Crystal & Symmetry & Theory & Remark & Result \\
\hline
tetragonal Zr$_3$GeO$_8$ & I$\bar{4}$2m, No. 121 & PBE0 & - & calculated direct band gap 6.74 eV; calculated E$_{gap}$ with SO coupling 6.53 eV; density 6.03 g/cm^3; energy relative to the most stable decomposition products 5 meV atom⁻¹ \\
monoclinic RaMo$_3$O$_{10}$ & P2$_1$/c, No. 14 & r²SCANh & - & calculated direct band gap 3.72 eV; calculated E$_{gap}$ with SO coupling 3.69 eV; density 5.62 g/cm^3; energy relative to the most stable decomposition products -3 meV atom⁻¹ \\
rhombohedral Ag$_3$BiMg$_2$O$_6$ & R$\bar{3}$c, No. 167 & HSE & - & calculated direct band gap 1.53 eV \\
rhombohedral MgCoF$_6$ & R$\bar{3}$, No. 148 & r²SCAN+U & - & calculated direct band gap 2.11 eV \\
AgCu2NbSe4 & P-42m & HSE & - & calculated direct band gap 2.68 eV \\
tetragonal ZnBeTe$_2$ & P$\bar{4}$m2, No. 115 & HSE & - & calculated direct band gap 2.79 eV \\
melilite-type Ho$_2$Be$_2$GeO$_7$ & - & HSE & 4f levels left out & calculated direct band gap 6.37 eV \\
orthorhombic BaLaInO$_4$ (barium lanthanum indate) & Pca2$_1$, No. 29 & HSE & - & calculated direct band gap 4.20 eV; calculated E$_{gap}$ with SO coupling 4.20 eV; density 6.61 g/cm^3; energy relative to the most stable decomposition products 35 meV atom⁻¹ \\
monoclinic Ag$_3$CdI$_3$ & C2/m, No. 12 & HSE & - & calculated direct band gap 1.10 eV \\
zircon-type gadolinium vanadate & - & r²SCAN+U & - & calculated direct band gap 3.41 eV \\
trigonal Bi$_2$Mg$_4$O$_9$ & P$\bar{3}$c1, No. 165 & HSE & - & calculated direct band gap 3.03 eV; density 6.40 g/cm^3; energy relative to the most stable decomposition products 20 meV atom⁻¹ \\
laurionite-type strontium hydroxide iodide & - & HSE & - & calculated direct band gap 4.87 eV \\